Within transition-state theory on optB88-vdW//r2SCAN+rVV10 (no better than guessing on published processes), the initial uptake of bis(ethylcyclopentadienyl)ruthenium after the inhibitor methoxytrimethylsilane (100 Pa; a layer with a one-molecule gap in each cell wherever it stays) on bare Ru(0001) versus amorphous Si3N4 with 4.3 NH2 and 4.3 NH per nm² (precursor at 10 Pa) (remark: r2SCAN+rVV10 missed its lab check on sticking probabilities; first steps on ideal surfaces, not a film's selectivity; one patch of a glass that a learned potential made; the slab has a lower form; this approach missed its lab check on selectivity; uptake on Ru(0001) is rough; uptake on Si3N4 is rough) is found to have a log10 of the uptake rate on Ru(0001) over that on Si3N4 (150 °C) of 17.4, a log10 of the uptake rate on Ru(0001) over that on Si3N4 (250 °C) of 14.1 and a log10 of the uptake rate on Ru(0001) over that on Si3N4 (350 °C) of 11.8.